Tb-doped tetragonal (P42/nmc) ZrO2 with Tb on 6.25% of cation sites and compensating vacancies on 1.56% of O sites, fully relaxed, single Zr30Tb2O63 SQS
functional: r2SCAN+rVV10
average dynamical charge of Tb, Born (transverse): 4.05 e
average dynamical charge of Zr, Born (transverse): 5.43 e
average dynamical charge of O, Born (transverse): -2.71 e

P21/c monoclinic phase of HfO2 with Tb dopants at 12.5% of cation sites and charge-neutralizing O vacancies at 3.12% of sites, fully relaxed, single Hf28Tb4O62 SQS
functional: r2SCAN+rVV10
average dynamical charge of Tb, Born (transverse): 3.95 e
average dynamical charge of Hf, Born (transverse): 5.08 e
average dynamical charge of O, Born (transverse): -2.55 e